Simulation summary

Calculations on FeRuTi2O6 in R3 (uniaxial strain ∥ [11-20]: -1.5%) with PET-MAD-S 1.6 (machine-learned potential) yield a strain energy per atom of 0.895 meV per atom and an axial stress under uniaxial loading (tensile positive) of -2.113 GPa. With GGA-PBE, we obtain for ScInN2 in P4/mmm a modulus of rigidity (Hill average) of 111.5 GPa, a Young's modulus E in the Hill approximation of 276.5 GPa, an elastic stiffness coefficient c11 of 354.2 GPa, an elastic stiffness coefficient c12 of 66.90 GPa and an elastic stiffness coefficient c13 of 120.1 GPa. Calculations on NiIrRu2 in Pmm2 (uniaxial strain ∥ [100]: +1.5%) with PET-OMat-S (machine-learned potential) yield an atomic volume of 13.4 Å^3/atom. With GW (G0W0@PBE), we obtain for wurtzite boron nitride ((0001) plane strained biaxially by +0.75%) a calculated energy band gap of 6.81 eV. Measurements on unstrained BN (hexagonal, P63/mmc) find a band gap of 5.9 eV. With r²SCAN+D3(BJ), we obtain for MoWS2Se2 in Cm ((100) plane strained biaxially by +1.5%) a unit-cell edge length a of 12.78 Å, a lattice parameter b of 3.285 Å, a unit-cell edge length c of 11.37 Å, a crystallographic density D_x of 7.066 g/cm^3, an avg. NN distance r_NN of 2.451 Å and a smallest first-neighbour distance of sulfur of 2.400 Å. Calculations on TiCr2Ta2C5 in I4/mmm (at the lattice parameters of Ta2W2TiC5) with GGA-PBEsol yield a density of electronic states g(E) within roughly 0.2 eV on either side of the Fermi level of 0.502 states/eV per atom, a spin polarisation of the electronic states near the Fermi level of 50.36 % and a maximum spin magnetic moment on a single atom of 1.839 μ_B. Calculations on magnesium orthostannate in P-3m1 with MACE-MPA-0 (machine-learned potential) (remark: without LO-TO splitting) yield a highest Γ-point phonon frequency of 673 1/cm. With GGA-PBEsol, we obtain for ZrSnO3 in R3m an ε_s of 25.5. With GGA-PBEsol, we obtain for Ni2GeSi in Pmn21 (+1% biaxial strain in the (010) plane) a density of electronic states g(E) within roughly 0.2 eV on either side of the Fermi level of 0.272 states/eV per atom, a strain energy per atom of 2.021 meV per atom and an average in-plane stress (tensile positive) of 2.467 GPa. Calculations on AlLu2ScO6 in P-6m2 with GGA-PBE yield an atomic volume of 12.5 Å^3/atom. Calculations on Zn3Cd2S4Se in R3m (under 1.5 GPa pressure) with HSE06 hybrid DFT yield a calculated lowest direct bandgap of 2.406 eV. With PET-OMat-S (machine-learned potential), we obtain for Mn2SSe in P3m1 (remark: not the ground state) a modulus of rigidity (Hill average) of 18.02 GPa, a Young's modulus E in the Hill approximation of 48.43 GPa, an elastic stiffness coefficient c11 of 74.85 GPa, an elastic stiffness coefficient c12 of 35.98 GPa, an elastic stiffness coefficient c13 of 40.18 GPa and an elastic stiffness coefficient c33 of 83.75 GPa. With GGA-PBE, we obtain for 4H-SiC in P63mc (-2.4% uniaxial strain along [0001], other dimensions held) a strain energy per atom of 11.09 meV per atom and an axial stress under uniaxial loading (tensile positive) of -13.39 GPa. Calculations on Mg in Fm-3m with GGA-PBEsol yield a density of electronic states g(E) within roughly 0.2 eV on either side of the Fermi level of 0.464 states/eV per atom, a mean Fermi velocity ⟨v_F⟩ of 11.45 10⁵ m/s, a modulus of rigidity (Hill average) of 15.86 GPa, a Young's modulus E in the Hill approximation of 41.65 GPa, an elastic stiffness coefficient c11 of 47.44 GPa and an elastic stiffness coefficient c12 of 31.99 GPa. Experiment gives Mg (P63/mmc) a Young's modulus of 44 GPa (tensile). Experiment gives Mg (hcp, P63/mmc) a shear modulus of 17.4 GPa. With PBE0, we obtain for MnMgTe2 in P-4m2 a maximum spin magnetic moment on a single atom of 4.463 μ_B. With SevenNet-l3i5 (machine-learned potential), we obtain for Ru4NbTa3 in I4/mmm (under 8 GPa pressure) an atomic volume of 15.6 Å^3/atom. Calculations on Hg3Pd7HfCa in Pm (at the lattice parameters of CaHfCu7Hg3) with GGA-PBEsol yield an avg. NN distance r_NN of 2.640 Å and a mean first-shell distance at the Pd site of 2.749 Å. With revPBE, we obtain for Co2InSb in P-6m2 (remark: doubtful: it includes the strain energy of another functional's geometry) a formation enthalpy of 0.07 eV per atom. Calculations on SbB3N4 in Pmm2 with GFN1-xTB (tight binding) yield a lowest q = 0 optical phonon frequency ν_opt (minus sign if imaginary) of -127.4 1/cm. With RPBE, we obtain for CrTa2C3 in Immm (remark: doubtful: it includes the strain energy of another functional's geometry) a formation enthalpy of -0.36 eV per atom. Calculations on NbVO4 in Cmmm with revPBE yield a magnetic moment per atom of 0.31 μ_B/atom. With LAK, we obtain for LiAlSe2 in R3m an atomic volume of 23.6 Å^3/atom. With GGA-PBE, we obtain for VBiSe4 in Cmmm a density of electronic states g(E) within roughly 0.2 eV on either side of the Fermi level of 0.731 states/eV per atom, a spin polarisation of the electronic states near the Fermi level of 38.74 % and a maximum spin magnetic moment on a single atom of 1.081 μ_B. With PET-OMat-S (machine-learned potential), we obtain for FeCoO2 in P4/mmm (+1.5% biaxial strain in the (001) plane) (remark: not the ground state) an atomic volume of 10.4 Å^3/atom.